First-principles data

With DFT-r2SCAN, we obtain for Ti2CoIr2AgAl2 [P-4m2] a magnitude of C_Q(Al) of 0.353 MHz and a max. NQR freq. (Al) of 0.095 MHz. Calculations on Rh9MnNb2 [P4/mmm, no. 123] with DFT-r2SCAN yield an electric field gradient V_zz at Nb of -0.64 ×10²¹ V/m², a η_Q(Nb) of 0.00, a magnitude of C_Q(Nb) of 4.92 MHz, a max. NQR freq. (Nb) of 0.821 MHz, an electric field gradient V_zz at Mn of 0.30 ×10²¹ V/m² and a η_Q(Mn) of 0.00.